First-principles data

r²SCAN predicts that P substituting for N (next to 6 Hf) in Hf2Ti2VN5 (space group R-3m) (6.67% P) has an electronic density of states near the Fermi level (within about 0.4 eV) of 0.467 states/eV per atom and a spin polarization around the Fermi energy of 0.57 %.